When the (001) surface of Sr2Mg3Cu2 [C2/m] (ending in half a plane of Mg over Cu) is calculated with DFT-r2SCAN, the specific surface energy is 0.7 J/m^2.